Simulation summary

1. isolated neutral N–Se diatomic system, lowest electronic state found, classical scattering, repulsive part of the potential, vs. center-of-mass energy: scalar-relativistic CCSD(T) (remark: not checked against measurements; less sure, as one determinant describes the pair poorly) MTCS at 300 eV 1.42 Å², MTCS at 1000 eV 0.649 Å², MTCS at 3000 eV 0.284 Å²
2. gas-phase protolysis TiCpCl3 + CH3OH → Ti(CH3O)CpCl2 + HCl: ωB97M-V//ωB97X-D3(BJ) (remark: this method missed its lab check on transition metals' reaction enthalpies) reaction enthalpy ΔH_r (298 K) -1.2 kJ mol⁻¹, ΔG_rxn (100 °C, 1 bar) 8.5 kJ mol⁻¹, ΔG_rxn (200 °C, 1 bar) 11.5 kJ mol⁻¹, ΔG_rxn (300 °C, 1 bar) 14.5 kJ mol⁻¹, ΔG_rxn (400 °C, 1 bar) 17.5 kJ mol⁻¹